Computed values

Q: What does r²SCAN give for NiSi$_{2}$ (nickel disilicide) in Pnnm?
A: The ΔH$_{f}$ is -0.16 eV atom⁻¹.
In experiments on NiSi2 (Fm-3m), the formation enthalpy is -94.5 kJ/mol (298 K).

Task: estimate the PBEsol result for BaSiS$_{3}$ in C2/m.
Answer: static dielectric constant ε$_{0}$ 13.7

Task: estimate the PBEsol result for CsRb$_{2}$Br$_{3}$ in P$\bar{3}$m1.
Answer: ΔH$_{f}$ -1.87 eV atom⁻¹

Q: What does PBEsol give for SnGe$_{2}$Si$_{2}$C in P1?
A: The DOS within ~0.4 eV of E$_{F}$ is 0.082 states/eV per atom, the frequency of the highest optical mode at Γ in the computed cell is 775.7 cm⁻¹ and the excess enthalpy over a mechanical mixture of Imm2 Ge$_{3}$Si$_{2}$C and Imm2 Sn$_{3}$Si$_{2}$C is -4.397 meV atom⁻¹.

Q: What does PBEsol give for MoAu in P2$_{1}$/m (remark: without LO-TO splitting)?
A: The highest Γ-point phonon frequency is 259 cm⁻¹.

Q: What does PET-OMAD-S (machine-learned potential) give for CdS (cadmium sulphide) in Cmc2$_{1}$?
A: The bulk modulus K is 60 GPa.
As measured, CdS (P63mc) has a bulk modulus of 61.5 GPa.

Task: estimate the PBEsol result for CaMgSi$_{2}$Al in I$\bar{4}$m2 (using the CaMgGa$_{2}$Al cell parameters).
Answer: DOS within ~0.2 eV of E$_{F}$ 0.362 states/eV per atom, free-carrier plasma energy averaged over all directions 4.978 eV, in-plane Drude plasma frequency 3.780 eV, ħω_p,c 6.765 eV, orientation-averaged ρλ product 15.24 10⁻¹⁶ Ω m² and ab-plane ρ × λ 24.70 10⁻¹⁶ Ω m²

Q: What does optPBE-vdW give for Zr$_{2}$Te in P6$_{3}$/mmc?
A: The lowest zone-center optical phonon frequency (negative if imaginary) is 68.10 cm⁻¹.

Q: What does PBEsol give for MoNi2 in Cmcm?
A: The lowest zone-center optical phonon frequency (negative if imaginary) is 153.9 cm⁻¹, the e-ph coupling constant is 0.206 and the electronic MFP λ$_{e}$ (T = 300 K) is 9.384 nm.

Task: estimate the vdW-DF2 result for Ag2ZnGeS4 in I-42m.
Answer: volume 24.0 Å³/atom

Task: estimate the MACE-MPA-0+D3(BJ) (machine-learned potential) result for CdSnS$_{3}$ in R$\bar{3}$.
Answer: volume 21.8 Å³/atom

Q: What does SevenNet-l3i5 (machine-learned potential) give for LaCoAs in I4$_{1}$md?
A: The c$_{44}$ is 10.78 GPa, the Poisson's ratio (Hill) is 0.417, the isotropic aggregate V$_{P}$ is 3.913 km s⁻¹, the shear sound speed (polycrystalline) is 1.474 km s⁻¹ and the Debye temperature from elastic constants is 181.4 K.